First-principles data

clean Cu(111), reaction RuO4 → RuO4* (between the inhibitors) at a full inhibitor layer of butylphosphonic acid (bound by BuPO3H2 → PC4H10O3* + ½ H2; 5.4 per nm²), less one molecule per cell,, supercell area 1.48 nm², p_gas = 10 Pa | transition-state theory on r2SCAN+rVV10 (remark: not checked against measurements; from a constrained structure, not a true saddle; the adsorbed precursor is ionized, so this holds only at about one per cell; the inhibitors move aside, over an unknown barrier; the reference layer relaxed to a lower form; the top may be a constrained point on the way into the layer; with estimated vibrations) | lg(A/s⁻¹) for the forward reaction of the adsorbed reactant, T = 250 °C 12.1 | log10 of the rate constant from the adsorbed state in s⁻¹ at 250 °C 7.0
(2×2)-O_hcp/Ru(0001) at θ_O = 0.25, C atom (bonded to H, O and 2 C) of intact adsorbed AlMe2(OiPr), at a coverage of 0.99/nm² | PBEsol ΔSCF on r2SCAN+rVV10 geometries (remark: its lab check passed, but had no case like this) | BE(C 1s) relative to the Fermi edge with single-line experimental calibration 285.48 eV